Simulation summary

Ir6 Nb1 W1 [P-6m2], Ti_W defect, 1/6 substitution by r²SCAN => density of states within about 0.4 eV of the Fermi level 0.415 states/eV per atom